First-principles data

TPSS predicts that CoNiCd2Sb8 [P-1] (remark: doubtful: it includes the strain energy of another functional's geometry) has an energy of mixing from NiCdSb4 and CoCdSb4 in the P21/c structure of -0.128 meV/atom.